First-principles data

With RPBE on rescaled r2SCAN geometries, we obtain for a freestanding 0.62-nm-thick (111)-oriented thin film of Cu (space group Fm-3m) (slab of 3 atomic layers, ordered O adlayer (9 atoms/nm²) on the top surface) (remark: not checked against measurements) a surface binding energy per adsorbed O atom with respect to ½ O2 (negative if favourable, not ZPE-corrected) of -0.70 eV. With HSE06, we obtain for V_O + N near the interface of a-Al2O3 on a-InGaZn4O7 (at a depth of 0.7 Å in amorphous Al2O3 from interface 1) (remark: one site in one model; includes a wider rearrangement of the stack; a lower structure may be missing; not checked against measurements) a defect passivation energy, N2 molecule reference, mid-gap Fermi level of amorphous InGaZn4O7 (negative = energy released) of 3.23 eV and a ΔE_pass for NH3 → passivated defect + 3/2 H2, EF at midgap of a-InGaZn4O7 (negative = exothermic) of 4.34 eV. Calculations on an O atom (bonded to 1 In, 1 Ga and 1 Zn; 2.54 Å from the defect) at an O vacancy holding one H (charge +1; as H on metal; the missing O was bonded to 1 In and 2 Zn; nearest metals Zn at 2.0 Å, In at 2.1 Å, Zn at 2.3 Å, Ga at 2.8 Å and Ga at 3.0 Å) in non-crystalline InGaZnO4 with LAK on r2SCAN geometries (remark: such values missed their lab check; a learned potential made the glass) yield a ¹⁷O QCC (C_Q) of 5.35 MHz. Calculations on Ti (space group P6_3/mmc) ([0001] tensile deformation with full transverse and shear relaxation) with RPBE (remark: in r2SCAN the structure is unstable, or nearly so, even before it's strained; sensitive to the electronic smearing) yield a true stress at 30% elongation of 20.1 GPa, a true stress at 32.5% elongation of 20.9 GPa, a true stress at 35% elongation of 21.5 GPa, a true stress at 37.5% elongation of 21.9 GPa, a true stress at 40% elongation of 22.2 GPa and a true stress at 42.5% elongation of 22.3 GPa. With B2GP-PLYP-D3(BJ)//ωB97X-D3(BJ), we obtain for the gas-phase dissociation GaBr3(py) → GaBr3 + pyridine (py: pyridine) (remark: not checked against measurements) a bond strength (BDE, 0 K) of 1.50 eV. With harmonic transition-state theory on r2SCAN+rVV10//rev-vdW-DF2, we obtain for the conversion of SiH4* + Br* to SiH3* + HBr* on the Si termination of C49-TiSi2(021) (cell axes a < c < b) (remark: the same calculation in rev-vdW-DF2 missed its lab check on barriers; DFT didn't follow the whole path) a log10 of the forward reaction rate per site in s⁻¹ at unit coverages and 200 °C of 3.8, a log10 of the forward reaction rate per site in s⁻¹ at unit coverages and 300 °C of 5.3, a log10 of the forward reaction rate per site in s⁻¹ at unit coverages and 400 °C of 6.4 and a log10 of the backward rate constant in site⁻¹ s⁻¹ at 300 °C and unit coverages of 10.2. With scalar-relativistic r2SCAN, we obtain for a single gas-phase pair of neutral O and Au atoms (minimum-energy electronic state among those found) an energy of the HOMO with the atoms 1.8 Å apart of -6.29 eV. Calculations on the 8-formula-unit SrTiO3 perovskite supercell with 5 Zr substituted for Ti (stress-free P1 structure, one SQS configuration, axes of the pseudocubic cell with a ≤ b ≤ c) with LDA (remark: not checked against measurements; omits the quantum motion that keeps real SrTiO3 non-polar; includes local shifts around the defects) yield a site-averaged Ti polar displacement δa of 0.079 Å, a polar displacement parallel to b averaged over titanium sites of 0.074 Å and an average polar displacement of Ti along c of 0.003 Å. Calculations on H interstitial in amorphous In-Ga-O (In:Ga = 1:1) (site-averaged) with r2SCAN + transition-state theory (remark: a learned potential made the glass; not checked against measurements) yield a common logarithm of the proton jump frequency in s⁻¹ from one O to another over the lowest barrier, charge state +1, at 100 °C of 4.8, a common logarithm of the proton jump frequency in s⁻¹ from one O to another over the lowest barrier, charge state +1, at 250 °C of 7.1 and a common logarithm of the proton jump frequency in s⁻¹ from one O to another over the lowest barrier, charge state +1, at 400 °C of 8.2. With PBE0-D3(BJ)/SMD//B3LYP-D4 with no outer waters, we obtain for the aqueous conversion of [In(C3H5O3)(H2O)4]²⁺ (octahedral, singlet, ligand bound by 1 alcohol OH and 1 carboxyl O, protonated at coordinated alcohol O) to [In(C3H5O3)(H2O)5]²⁺ (pentagonal bipyramidal, singlet, ligand bound by 2 carboxyl O, protonated at alcohol O) (balanced by liquid water; ligand, in any protonation state: L-lactate) (remark: not checked against measurements) a standard-state Gibbs free energy change (25 °C) of 4.7 kJ/mol. Calculations on the aqueous oxidation of the Si-Si bond of SiH-Si across the dimer of a nine-atom cage cut from Si(100) and capped with H (a cluster model of silicon) by H2O2 (3 extra explicit H2O, [etchant] = 1 M, one-step oxidation, not the lowest path found) with PBE0-D3(BJ)/SMD//B3LYP-D4 (remark: this method missed its lab check) yield an activation free energy at 25 °C (largest rise from the reactants or any earlier minimum) of 119.5 kJ/mol. Calculations on cleavage fracture on a (0001) plane decorated with Sc_Co substitutional defects in Co (space group P6_3/mmc) (Sc areal density 4.78 nm⁻², i.e. 1 per 4 in-plane primitive cells, uncharged cell, interlayer spacing 1.98 Å at the cut) with PBEsol (remark: this method missed its lab check) yield a change in relaxed cleavage energy per scandium atom (energy of segregation from the crystal to the cleaved surface, negative means embrittlement) of -1.38 eV and a relative shift of the relaxed separation work from the pure-crystal value of -20.9 %. With HISS, we obtain for Sr substituting for Hf (Sr_Hf) in monoclinic HfO2 (overall spin moment 2 μB when the defect charge is +2, 1 μB when it is +1, metastable arrangement when it is +2) (remark: such values missed their lab check) a vertical transition energy for radiative electron capture, initial charge state +2 of 4.30 eV. Calculations on HfO2:Sr (Pca2₁, 3.12% cation-site substitution, 1.56% of O sites vacant for charge balance) ((001) film, εxx = εyy = +2%, single SQS cell (Hf31SrO63)) with r2SCAN+rVV10 yield a volume per cation site of 34.32 Å^3, an average polar anion displacement relative to the fluorite structure of 0.259 Å and a (σxx + σyy)/2 with z along the plane normal, tensile positive of 8.2 GPa. With ωB97M-V//ωB97X-D3(BJ), we obtain for the gas-phase dissociation GeH3(iPr) → GeH3 + iPr (remark: not checked against measurements) a bond strength (BDE, 0 K) of 3.00 eV. Calculations on the etch step (*Cl)2(*N)GaCl → the surface without it + GaCl3(g) (GaCl3 leaving; once the site has reacted with 3 Cl2) on adsorbate-free GaN(10-10) (0.99 nm² supercell) with HSE06-D3(BJ)//r2SCAN+rVV10 (remark: not checked against measurements; it's only for a move to another site; the saddle may be that of another motion) yield a ΔE‡ of 0.72 eV, a back-reaction barrier from an intermediate of 1.87 eV and an overall activation barrier including desorption (largest uphill energy difference from any state to a later one) of 3.24 eV. Calculations on a surface O atom (bonded to 2 H and Zr; donating an H bond to Br; 1.0 Å above the adsorbate-free surface's top heavy atom) beside reacted HBr (split into Br (on Zr) and H (on O)) on hydroxylated (-111) face of monoclinic-phase ZrO2 bearing 4.5 bridging OH groups per square nanometer (surface concentration Γ = 0.75 nm⁻²) with HSE06 ΔSCF on r2SCAN+rVV10 geometries (remark: its lab check passed, but had no case like this; other products may be lower) yield an O 1s BE (vs. E_vac of the adsorbate-free surface, one-point calibration to experiment) of 538.40 eV and an O 1s relative binding energy (substrate line set to zero) of 3.77 eV. Calculations on H_i migration in Re (space group P6_3/mmc) (H in 3-fold Re coordination at the rate-determining saddle point for three-dimensional diffusion) with r²SCAN yield a nearest H–Re separation of 1.72 Å, a distance from H to the nearest ideal Re lattice site of 1.58 Å and a site-to-site distance d for the H jump of 1.68 Å. With optB88-vdW//rev-vdW-DF2, we obtain for SiF* dissociation to F* and Si* on δ-Ni2Si(100) with Ni termination (indexed with b < a < c) (remark: not checked against measurements; the surface itself rearranges) a reaction energy for separately adsorbed reactants and products of 0.47 eV. Calculations on an O atom (bonded to 3 Ga; 3.70 Å from the defect) at an O vacancy (charge 0; the missing O was bonded to 1 In and 2 Ga; nearest metals In at 1.4 Å, Ga at 2.0 Å, Ga at 2.5 Å, Zn at 3.5 Å and Ga at 3.5 Å) in a-In–Ga–Zn–O with cation ratio In:Ga:Zn = 2:3:1 with HSE06 on r2SCAN geometries (remark: such values missed their lab check; a learned potential made the glass) yield a ¹⁷O QCC (C_Q) of 5.08 MHz. Calculations on an adatom of Li on free-standing monolayer 1T-SnS2 with HSE06 (remark: depends on the cell's size; not checked against measurements) yield a binding energy of the free neutral atom to the sheet (positive if bound) of 2.57 eV. With RPBE ΔSCF on r2SCAN+rVV10 geometries, we obtain for a surface Co atom (bonded to 7 Si, and to I of the adsorbate; 0.4 Å below the adsorbate-free surface's top heavy atom) beside intact adsorbed SiH2I2 on CoSi2(111) without adsorbates, its outer trilayer consisting of one Co plane between two Si planes (surface concentration Γ = 0.91 nm⁻²) (remark: its lab check passed, but had no case like this; at best metastable, as a reacted form is lower) a Co 2p3/2 relative binding energy (substrate line set to zero) of -0.35 eV. Calculations on the second transition state in the aqueous cleavage of the Si-Cl bond of Si(OSiH3)3-Cl (a cluster model of SiO2 with leftover Cl) by F⁻ (3 further explicit waters, etchant at 1 mol/L, associative path; at this point: Si-Cl breaks) with ωB97M-V/SMD//B3LYP-D4 yield a Si-Cl WBO (bond to leaving group) of 0.29, a q_IAO(central Si) of 1.88 e and a partial charge on the leaving chlorine from intrinsic atomic orbital analysis of -0.73 e. With HSE06 on r2SCAN geometries, we obtain for an In atom (bonded to 5 O; 2.86 Å from the defect) at interstitial H (charge -1; as a hydroxyl; nearest metals Zn at 2.4 Å, In at 2.6 Å, In at 2.8 Å, In at 2.9 Å and In at 3.1 Å) in amorphous In-Ga-Zn oxide (In:Ga:Zn = 5:1:6) (remark: such values missed their lab check, which had only other elements; a learned potential made the glass; metals trap two of the electrons, and in HSE06 such forms are almost never as stable as charge +1; includes a lasting rearrangement of the glass) a C_Q (e²qQ/h) of ¹¹⁵In of 270 MHz.